Calculated properties

1. CCoFO3 (P-1): r2SCAN+U+rVV10 density 3.34 g/cm³, energy above competing phases 19 meV/atom
2. Cr4FeLiS8 (P-1): r²SCAN shear modulus 46 GPa, Young's modulus 113 GPa